Calculated properties

| formula | symmetry | method | remark | excess enthalpy over a mechanical mixture of R-3m CsLuS2 and R-3m CsLaS2 [meV/atom] |
|---|---|---|---|---|
| Cs3La2LuS6 | C2/m, monoclinic | HSE06 | doubtful: it includes the strain energy of another functional's geometry | 10.47 |